Computed values

compound	case	functional	remark	result
t-Hf0.5Zr0.5O2 (101) slab in vacuum (P42/nmc, 5 cation layers)	indexed on a 3.6 × 3.6 × 5.2 Å cell, Hf and Zr in alternate planes, with 3 H2O taken up on each face per 45 Å² cell	r²SCAN+rVV10	not checked against measurements; it may have no barrier to the lower form; sensitive to the arrangement of H; only metastable	expansion (+) or contraction (−) of the 1–2 cation layer spacing relative to bulk (numbering starts at the face with the higher vacuum level) 3.1 %; expansion (+) or contraction (−) of the 2–3 cation layer spacing relative to bulk (numbering starts at the face with the higher vacuum level) 1.1 %; expansion (+) or contraction (−) of the 3–4 cation layer spacing relative to bulk (numbering starts at the face with the higher vacuum level) 1.0 %; expansion (+) or contraction (−) of the 4–5 cation layer spacing relative to bulk (numbering starts at the face with the higher vacuum level) 2.2 %
t-HfO2 (001) slab in vacuum (P42/nmc, 6 cation layers)	indexed on a 3.6 × 3.6 × 5.2 Å cell, with 1 × (O added as a peroxide) on each face per 25 Å² cell	r²SCAN+rVV10	not checked against measurements; it may have no barrier to the lower form; only metastable	expansion (+) or contraction (−) of the 1–2 cation layer spacing relative to bulk (numbering starts at the face with the higher vacuum level) 0.0 %; expansion (+) or contraction (−) of the 2–3 cation layer spacing relative to bulk (numbering starts at the face with the higher vacuum level) 0.5 %; expansion (+) or contraction (−) of the 3–4 cation layer spacing relative to bulk (numbering starts at the face with the higher vacuum level) 0.4 %; expansion (+) or contraction (−) of the 4–5 cation layer spacing relative to bulk (numbering starts at the face with the higher vacuum level) 0.6 %; expansion (+) or contraction (−) of the 5–6 cation layer spacing relative to bulk (numbering starts at the face with the higher vacuum level) 0.8 %
freestanding ZrO2 membrane with (111) faces and 5 cation layers, derived from the cubic Fm-3m polymorph	with 4 H2O taken up on each face per 45 Å² cell	r²SCAN+rVV10	not checked against measurements; the film left that phase as it relaxed, and what it became depends on the search	deviation of the cation interplanar spacing d_1,2 from its bulk value (planes indexed from the surface, averaged over the two film surfaces) 4.2 %; deviation of the cation interplanar spacing d_2,3 from its bulk value (planes indexed from the surface, averaged over the two film surfaces) 3.2 %